NaAlSe2 (C2/c); DFT-HSE06; shortest distance from Al to its first shell of neighbours: 2.398 Å; longest distance from Al to its first shell of neighbours: 2.402 Å
nickel trialuminide (NiAl3) (C2/m); DFT-r2SCAN; shortest distance from Al to its first shell of neighbours: 2.547 Å; longest distance from Al to its first shell of neighbours: 2.801 Å
Al4GeO8 (C2/m); DFT-r2SCAN; shortest distance from Al to its first shell of neighbours: 1.743 Å; longest distance from Al to its first shell of neighbours: 1.992 Å
ordered Cu2Al0.5Ga0.5S3 (Cm); DFT-r2SCAN; shortest distance from Al to its first shell of neighbours: 2.249 Å; longest distance from Al to its first shell of neighbours: 2.289 Å
In4AlSb3P2 (Cm); DFT-r2SCAN; shortest distance from Al to its first shell of neighbours: 2.369 Å; longest distance from Al to its first shell of neighbours: 2.683 Å
Ga2Al4PNAs4 (Cm); DFT-HSE06; shortest distance from Al to its first shell of neighbours: 1.929 Å; longest distance from Al to its first shell of neighbours: 2.418 Å
ordered Al2As0.5Sb0.5Bi (P2/m); DFT-PBEsol; shortest distance from Al to its first shell of neighbours: 2.660 Å; longest distance from Al to its first shell of neighbours: 3.047 Å
Sc4AlGa3 (Cm); DFT-r2SCAN; shortest distance from Al to its first shell of neighbours: 2.592 Å; longest distance from Al to its first shell of neighbours: 3.024 Å